DFT results

| Compound | Symmetry | Method | Result |
|---|---|---|---|
| V6GaAl5 | #71 | r2SCAN | mean Bader atomic volume of vanadium 13.4 Å3; mean Bader atomic volume of gallium 19.1 Å3; mean Bader atomic volume of aluminum 14.8 Å3 |
| SrSnSe2 | #8 | r2SCAN + spin-orbit coupling | SOC-induced valence-band spin splitting 49 meV; VB spin-splitting coefficient α 1.3 eV Å; conduction-band spin splitting Δc 96 meV; coefficient α of the linear-in-k spin splitting in the conduction band 1.5 eV Å |
| Ca2PuTe3 | #71 | r2SCAN+rVV10 | density of states at the Fermi energy including spin-orbit interaction 0.54 per eV per atom |
| Ca(BF4)F | C2/c | r2SCAN | mean Bader atomic volume of calcium 12.2 Å3; mean Bader atomic volume of boron 1.0 Å3; mean Bader atomic volume of fluorine 17.5 Å3 |
| C12H12CrO6 | R3 | r2SCAN+rVV10 | ab-plane effective electron mass 7.7 mₑ; electron effective mass me* along the c direction 30 mₑ |
| Cs4KPu3Cl12 | #229 | r2SCAN+U | volume magnetization μ0M 0.27 T; Fermi-level spin polarization 100 % |
| PbCd(CO3)2 | #148 | r2SCAN | mean Bader effective charge QB of Pb 1.54 e; mean Bader effective charge QB of Cd 1.46 e; mean Bader effective charge QB of C 2.36 e; mean Bader effective charge QB of O -1.29 e |
| WPdPt | #44 | r2SCAN | optical dielectric constant (real part, 633 nm) 8.0; ε″(633 nm) 28 |
| Nb6NiC4 | #63 | r2SCAN | Ni-site Vzz -3.11 ×10²¹ V/m²; (Vxx − Vyy)/Vzz at the Ni site 0.36; Ni NQCC (absolute value) 12.2 MHz; highest pure quadrupole resonance frequency of nickel 6.21 MHz |
| Ho5Ge3C | #193 | r2SCAN | L* value 72; color coordinate a* -5; CIE 1976 b* coordinate -1; CIELAB chroma C* 5 |
| Tl3Sr2NpS6 | C2/m | HSE06 | calculated band gap 1.3 eV |
| indium vanadate | #141 | r2SCAN + spin-orbit coupling | r²SCAN energy gap with spin-orbit interaction 3.01 eV |